Q: What does r2SCAN+SOC give for a (11-20)-oriented ZnAuLa2Si2 surface (P-6m2) (thickness t = 8.5 Å)?
A: The average DOS within approximately ±0.2 eV of the Fermi level is 0.657 states/eV per atom.

Q: What does PBEsol+U give for Ba2UCuO6 (I4/m) (remark: doubtful)?
A: The calculated largest Eg near the Fermi energy is 1.104 eV.